Simulation summary

Task: estimate the GGA-PBEsol result for the fcc Cu Σ13 (320)[001] symmetric tilt GB with P at the boundary (areal solute density 1.45 atoms/nm²) (remark: the same calculation in r2SCAN missed its lab check).
Answer: segregation energy from its most stable site in bulk Cu (negative if bound) (most stable site) -0.77 eV